Calculated properties

CaYN3 (Cm) by r2SCAN meta-GGA → energy of formation -1.07 eV/atom
Rb6CdBr8F32 (P422) by r2SCAN+rVV10 → energy of formation -1.67 eV/atom
Ra2LaI2Br5 (P21/m) by r2SCAN+rVV10 → energy of formation -2.27 eV/atom
CsBrF2 (C2/m) by r2SCAN+rVV10 → energy of formation -1.94 eV/atom
CaPd3Ga2 (P6/mmm) by r2SCAN meta-GGA → energy of formation -0.81 eV/atom
Mn2VGa (Fm-3m) by r2SCAN meta-GGA → energy of formation -0.31 eV/atom
Ta2ReTe2 (I4/mmm) by r2SCAN+rVV10 → energy of formation -0.10 eV/atom
LaBe2Al (R-3m) by r2SCAN meta-GGA → energy of formation -0.10 eV/atom
Sr3Bi4I2 (I4/mmm) by rev-vdW-DF2 → energy of formation -1.01 eV/atom
Nb9O21(PO4) (C2) by r2SCAN meta-GGA → energy of formation -2.86 eV/atom
RbB2F7 (P1) by r2SCAN+rVV10 → energy of formation -3.18 eV/atom
NaNH2 (Pmmn) by r2SCAN+D3 → energy of formation -0.44 eV/atom; vs expt.: NaNH2 (Fddd): formation enthalpy = -28.4 kcal/mol (298 K)